First-principles data

- InAs (indium monoarsenide) (space group F-43m), vacancy-type Frank partial dislocation, b = 1/3⟨111⟩, ξ = ⟨110⟩, SF plane (111), best core geometry from the search, dipole configuration under periodic boundary conditions, core spacing 16 Å: r2SCAN (remark: not checked against measurements; the cell has little or no gap, so it may not be converged) minimum In-As bond length at the In core 2.59 Å, longest In–As bond length in the In dislocation core 2.76 Å, length of the shortest indium-indium bond at the In core 2.79 Å, maximum In–In bond length at the In core 2.83 Å